r²SCAN+rVV10 run on clean Ru(0001) surface, H2O adsorbed on a full inhibitor layer of HCOOH (bound by HCOOH → CHO2* + ½ H2; 7.6 per nm²), A = 1.57 nm² per cell (remark: this method missed its lab check on layers' densities and losses) finished: molecular E_ads, negative for exothermic adsorption = -1.09 eV
rev-vdW-DF2 run on Q³ α-cristobalite SiO2(101) surface (4.9 SiOH nm⁻²), band of the S-H stretch of SH bonded to Hf (one mode per cell) at the reacting site after the step O-HfCl3* + H2S → O-HfCl2(SH)* + HCl (earlier: HfCl4 binds at O-H and loses Cl as HCl), in-plane cell area of 1.6 nm² (remark: such values missed their lab check in r2SCAN+rVV10; the product may have lower forms) finished: wave number (harmonic) = 2568 cm⁻¹
r²SCAN+rVV10 run on RP-phase Ca3Hf2O7, (001) film at -2% biaxial strain, space group Cmc21 (remark: not checked against measurements) finished: calculated Eg = 5.06 eV
ωB97M-V/SMD//B3LYP-D4 with no outer waters and a literature proton hydration energy run on dissociation of aqueous [Al(OH)3(H2O)2] into [Al(OH)4]⁻, H⁺ and H2O (remark: this method missed its lab check; the method's mean absolute error on like measurements is 4.1 log units) finished: pKa value at 25 °C = 0.8, standard free energy of reaction (ΔG°_r, 25 °C) = 4.7 kJ mol⁻¹
HSE06 ΔSCF on r²SCAN+rVV10 geometries run on amorphous Al2O3 surface with OH at an areal density of 7.2 nm⁻², Br atom (bonded to Al of the surface) of reacted SiBr4 (split into Br3HOSi (with OH from the slab, with no bond to the surface) and Br (on Al)), surface coverage 0.90 nm⁻² (remark: its lab check passed, but had no case like this; one small patch, and a learned potential made the glass; the surface is metastable, as it has a lower form; other products may be lower) finished: bromine 3d5/2 ionisation energy referred to the adsorbate-free surface's vacuum level after calibration against a single measured line = 73.91 eV
PBEsol on r²SCAN+rVV10 geometries run on lanthanum substituted for hafnium and complexed with one oxygen vacancy at the head-to-tail 90° (011) domain boundary in orthorhombic HfO2 (space group Pca21), a twin that exchanges b and c, by the operation (a,c,b), charge +1, defect at (0, 0, 0) and (0.25, -0.25, -0.25) of the non-polar parent's cell, 3-fold O site, one defect per 74 Å² of wall (remark: not checked against measurements; the periodic cell distorts the wall's potential step; the wall slides freely from some places; uncorrected for its images' field, which can attract the wall) finished: defect–domain-wall binding energy (positive = attractive) = 0.638 eV
r²SCAN+rVV10 + transition-state theory with a kT/h prefactor run on a Si dangling bond (backed by two Si and one O) near the interface of HfO2/SiO2 on Si(001), 0.6 Å into the Si from interface 1, the upper (001) face of Si against SiO2, total charge 0, reaction: Si-Cl + H2O → Si-OH + HCl (remark: one path at one site in one model; the bonds that change differ from those named; not checked against measurements) finished: log10 of the ZPE-corrected forward rate constant in s⁻¹ at 125 °C = 8.2, log10 of the ZPE-corrected forward rate constant in s⁻¹ at 400 °C = 10.4, log10 k_−1 (k_−1 in s⁻¹, reverse step, ZPE-corrected) at 125 °C = -26.8, log10 k_−1 (k_−1 in s⁻¹, reverse step, ZPE-corrected) at 400 °C = -10.4
rev-vdW-DF2//r²SCAN+rVV10 run on mono-H-terminated Si(100)-(2×1) (one H bonded to each dimer atom), etch step Cl2(g) → Cl (on its neighbour Si) + Cl (on the site's own Si), with the surface's Si-Si (the named bond) parted (the first reaction of Cl2 near the Si-Si dimer bond of (*Si)2(*SiH)SiH), surface area of 1.18 nm² per cell (remark: not checked against measurements) finished: adsorption energy of the unreacted molecule (negative = exothermic) = -0.20 eV, reaction energy referenced to the separated reactants = -3.24 eV
HSE06 on r²SCAN geometries run on amorphous In-Ga-Zn-O (In:Ga:Zn = 2:1:1), H atom (of a hydroxyl; nearest O at 1.018 and 1.49 Å; its O has Ga at 1.84 Å (which has 4 O), In at 2.12 Å (5 O)) at interstitial H (charge -1; as a hydroxyl; nearest metals Ga at 2.4 Å, Zn at 2.5 Å, In at 2.6 Å, Zn at 2.7 Å and Ga at 3.1 Å) (remark: such values missed their lab check, which had only other elements; a learned potential made the glass; metals trap two of the electrons, and in HSE06 such forms are almost never as stable as charge +1; includes a lasting rearrangement of the glass) finished: ²H quadrupolar coupling constant (C_Q) = 0.151 MHz, EFG asymmetry parameter η = 0.13
r2SCAN run on amorphous In-Ga-Zn-O (In:Ga:Zn = 4:1:1), O atom (bonded to 3 In and 1 Zn; 3.22 Å from the defect) at interstitial H (charge +1; as a hydroxyl; nearest metals Ga at 2.4 Å, In at 2.7 Å, In at 2.7 Å, Ga at 2.9 Å and Ga at 3.1 Å) (remark: such values missed their lab check; a learned potential made the glass) finished: ¹⁷O C_Q = 3.06 MHz, EFG asymmetry parameter η = 0.49
RPBE//rev-vdW-DF2 run on H adatom on Rh(111) precovered with 2.0 CH2CHCH2 per nm², in-plane cell area 1.01 nm² (remark: the same calculation in rev-vdW-DF2 missed its lab check on clean surfaces) finished: ΔE_form, H2(g) reference = -0.34 eV, change in E_ads with respect to the pristine surface (positive = less strongly bound) = 0.03 eV
r²SCAN+rVV10 run on free-standing (110) slab of monoclinic (P21/c) ZrO2 with 8 cation layers, under +1.5% biaxial strain, clean surfaces (remark: the same calculation in HSE06 missed its lab check; the k-mesh can miss a band edge) finished: bulk-referenced ionization potential (average of the two surfaces) = 6.06 eV
harmonic transition-state theory on RPBE//rev-vdW-DF2 run on CH3O* → CH3* + O* on the Si-terminated C54-TiSi2(111) surface finished: 200 °C forward rate constant, log10(k/s⁻¹) = -0.1, 300 °C forward rate constant, log10(k/s⁻¹) = 2.4, 400 °C forward rate constant, log10(k/s⁻¹) = 4.1
r²SCAN+rVV10 run on amorphous AlOF, reaction Al* + 3 F* + H(Me2amd)(g) → Al vacancy + AlF2(Me2amd)(g) + HF(g) (Me2amd = N,N'-dimethylacetamidinate) at a top Al atom (originally bonded to 4 F and 2 O), after surface restructuring, in a cell of 1.39 nm² (remark: this method missed its lab check on which materials etch; one site of one small amorphous model) finished: energy of the overall reaction per atom removed = 5.17 eV
HSE06 + transition-state theory with r²SCAN prefactors run on H at an interstitial site in low-density amorphous InGaZnO4, ρ = 4.75 g cm⁻³, structure 7, 168 atoms per cell (remark: a learned potential made the glass; the activation energy is too high, to judge by measurements) finished: log10 of the defect diffusion coefficient in cm²/s for charge state +1 at 100 °C = -22.6, log10 of the defect diffusion coefficient in cm²/s for charge state +1 at 200 °C = -18.0, log10 of the defect diffusion coefficient in cm²/s for charge state +1 at 300 °C = -15.0, log10 of the defect diffusion coefficient in cm²/s for charge state +1 at 400 °C = -12.9
RPBE on r²SCAN+rVV10 geometries run on short-circuited metal-insulator-metal stack (metal: Cu(111), insulator: wurtzite Al0.75Sc0.25N(0001)), MFM stack with abrupt interfaces, single-domain FE of 8 cation layers, lower-fraction cation in ordered zigzag chains, FCC copper strained to the FE lattice (remark: not checked against measurements) finished: electric field in the film perpendicular to the interfaces (positive in the polarisation direction) = 0.4 MV/cm
transition-state theory on optB88-vdW//r²SCAN+rVV10 run on a-Si3N4 surface bearing 4.3 NH2 groups and 4.3 NH groups per nm², HfCl4 adsorbed on a full inhibitor layer of pivalic acid (bound by tBuCOOH + NH2* → C5H9O2* + NH3; 3.4 per nm²), less one molecule per cell,, A = 1.16 nm² per cell (remark: not checked against measurements; one patch of a glass that a learned potential made; the slab has a lower form; with estimated vibrations) finished: Arrhenius Ea for molecular desorption at 250 °C = 1.35 eV, log10 of the molecular desorption rate constant in s⁻¹ at 150 °C = 2.8, log10 of the molecular desorption rate constant in s⁻¹ at 250 °C = 5.8, log10 of the molecular desorption rate constant in s⁻¹ at 350 °C = 7.9
r²SCAN molecular dynamics run on MgO (Fm-3m), recoiling Mg atom, bonded to 6 O, 184-atom cell at 0 K, kicked about 3° off [100], 3° from pointing at a bonded neighbour, on a line that passes 0.1 Å from the O atom 2.1 Å ahead (remark: not checked against measurements) finished: stored defect energy after relaxation (117 eV PKA) = 9.90 eV, stored defect energy after relaxation (128 eV PKA) = 10.06 eV
scalar-relativistic MP2 run on neutral Cl atom interacting with a neutral V atom in vacuum, lowest state found, referenced to the free atoms (remark: not checked against measurements; less sure, as one determinant describes the pair poorly) finished: V(r = 0.5 Å) = 831.4 eV, V(r = 1.5 Å) = 5.013 eV, V(r = 1.6 Å) = 1.509 eV, V(r = 1.8 Å) = -2.115 eV, V(r = 2 Å) = -3.727 eV
r2SCAN run on Ta (Im-3m), compressed along the [110] axis, cell otherwise free to relax finished: energy increase ΔE over the unstrained state at 11.2% compressive strain = 106.4 meV per atom, energy increase ΔE over the unstrained state at 12% compressive strain = 120.1 meV per atom, energy increase ΔE over the unstrained state at 12.5% compressive strain = 127.9 meV per atom, energy increase ΔE over the unstrained state at 13% compressive strain = 135.6 meV per atom, energy increase ΔE over the unstrained state at 14% compressive strain = 149.6 meV per atom
scalar-relativistic r²SCAN run on an isolated pair of neutral Mg and Tl atoms, lowest electronic state found finished: HOMO energy at 0.6 Å = -6.06 eV, HOMO energy at 0.7 Å = -5.80 eV, HOMO energy at 0.8 Å = -6.01 eV, HOMO energy at 0.9 Å = -5.28 eV, HOMO energy at 1 Å = -5.41 eV, HOMO energy at 1.1 Å = -5.37 eV
ωB97M-V//ωB97X-D3(BJ) run on gas-phase CH2⁺ formation via e⁻ + CH2NH2 → NH2 + CH2⁺ + 2e⁻, parent molecule: aminomethyl radical (remark: not checked against measurements) finished: 0 K thermochemical limit for the reaction = 14.68 eV
rev-vdW-DF2 on r²SCAN+rVV10 geometries run on Si40C44H60 model of a-SiC:H at 42 at% H, reaction Si-CH3 + HF → Si-F + CH4 of one molecule with one Si-CH3 bond, at one 1.85 Å bond chosen for a low-lying TS, where the attacked Si has 4 C neighbors and the leaving C has 3 H and 1 Si, at 105°, 111° and 116° to the bond (remark: barely checked against measurements; the glass is a bond-switching model; probably about 0.2 eV too low, to judge by coupled cluster on molecules) finished: saddle-point energy (isolated molecule + pristine glass taken as zero) = 1.08 eV, activation barrier ΔE‡ referenced to the molecule's most stable precursor state at the bond = 1.50 eV
LC-ωPBE-D3(BJ)/SMD//B3LYP-D4 run on the aqueous cleavage of the Sc-O bond of Sc(OH)2(H2O)-OSc(OH)2(H2O) (a cluster model of Sc2O3) by F⁻, 3 further explicit waters, etchant at 1 mol/L, an alternative to the lowest path found, a path on which the metal first binds the new group (remark: this method missed its lab check; the metal has fewer neighbors than in many solids, so may react far more easily than its film; the metal may hold too few waters; ωB97M-V's barriers on metals are below measured ones; forms with a further bridge, which can be much lower, were left out) finished: Gibbs free energy barrier at 25 °C (largest rise from the reactants or any preceding minimum) = 48.2 kJ mol⁻¹